compound  symmetry  case  method  result
TiSi  Pnma  chromium diffusion via vacancies, on Ti's site, paired with a vacancy of Ti, axes b < c < a  optB86b-vdW on r2SCAN geometries  magnetic moment of Cr at the transition state 1.34 μB
Nb  Im-3m  Cr_Nb defect  RPBE on r2SCAN geometries  local magnetic moment on Cr 1.93 μB
Os  P6_3/mmc  Cr_Os defect  PBEsol on r2SCAN geometries  local magnetic moment on Cr 0 μB
ZrSi2  Cmcm  Cr_Zr defect  optB86b-vdW on r2SCAN geometries  local magnetic moment on Cr 2.19 μB
Ti2AlN  P6_3/mmc  Cr_i defect  optB86b-vdW on r2SCAN geometries  local magnetic moment on Cr 1.45 μB